DFT results

Compound	Symmetry	System	Theory	Energy of the defect's acceptor level (E_VBM = 0) [eV]	Energy separation between the deepest defect level and the nearest band edge [eV]
Zn2SnSiP4	I-4	Ag on Zn's site	r²SCAN, against HSE06's band edges	0.57	0.57